## ZnSeO₄ in I4₁/a, no. 88
rVV10 results
elastic constant C33: 29.69 GPa
elastic constant C44: 24.82 GPa
Poisson's ratio (Hill average): 0.297

## Cu₂CdPbS₄ in I4̄2m, no. 121
DFT (PBEsol) results
elastic constant C33: 84.78 GPa
elastic constant C44: 27.23 GPa
Poisson's ratio (Hill average): 0.362
longitudinal speed of sound in a polycrystal: 4.160 km/s
transverse speed of sound in a polycrystal: 1.935 km/s
elastic Debye temperature: 233.2 K

## YScSbAsO₈ in I4̄m2, no. 119
HISS results
elastic constant C33: 307.9 GPa
elastic constant C44: 69.40 GPa
highest zone-centre vibration of the computed cell: 959.2 cm⁻¹
energy of mixing from YScAs2O8 and YScSb2O8 in the I-4m2 structure: -12.63 meV/atom
Poisson's ratio (Hill average): 0.320
longitudinal speed of sound in a polycrystal: 7.037 km/s

## ZrTi₂AgN in P4/mmm, no. 123
DFT (PBEsol) results
elastic constant C33: 345.4 GPa
elastic constant C44: 68.58 GPa
Poisson's ratio (Hill average): 0.282
longitudinal speed of sound in a polycrystal: 6.503 km/s
transverse speed of sound in a polycrystal: 3.583 km/s
elastic Debye temperature: 482.1 K

## ZrTiZn₂Cu₂In₂ in P4̄m2, no. 115
DFT (PBEsol) results
elastic constant C33: 151.0 GPa
elastic constant C44: 60.07 GPa
Poisson's ratio (Hill average): 0.340
longitudinal speed of sound in a polycrystal: 4.633 km/s
transverse speed of sound in a polycrystal: 2.280 km/s
elastic Debye temperature: 302.1 K

## BaAgAu₂Ga in I4̄m2, no. 119
DFT (PBEsol) results
elastic constant C33: 94.05 GPa
elastic constant C44: 16.56 GPa
Drude plasma energy (mean over directions): 4.923 eV
Drude plasma energy (in the basal plane): 5.371 eV
Drude plasma energy (along c): 3.874 eV
resistivity times mean free path, ρλ (mean over directions): 15.63 10⁻¹⁶ Ω m²

## Ca₂RhLiN in P4/mmm, no. 123
HSE06 hybrid DFT results
elastic constant C33: 271.9 GPa
elastic constant C44: 30.00 GPa
Poisson's ratio (Hill average): 0.258
longitudinal speed of sound in a polycrystal: 5.837 km/s
transverse speed of sound in a polycrystal: 3.332 km/s
elastic Debye temperature: 410.1 K

## Zr₃Ga in P6₃/mmc, no. 194
HSE06 hybrid DFT results
elastic constant C33: 201.9 GPa
elastic constant C44: 59.88 GPa
Poisson's ratio (Hill average): 0.291
longitudinal speed of sound in a polycrystal: 4.989 km/s
transverse speed of sound in a polycrystal: 2.708 km/s
elastic Debye temperature: 327.8 K